Computed values

r2SCAN+rVV10 run on hydroxylated β-Ga2O3(010) surface (5.8 terminal OH nm⁻², 5.8 bridging OH nm⁻²), reaction O-H* + Sn(iPr)(NMe2)3 → O-Sn(iPr)(NMe2)2* + HNMe2 (first ligand exchange), periodic surface cell, 1.37 nm² finished: length of the new Sn-O bond in the product = 1.97 Å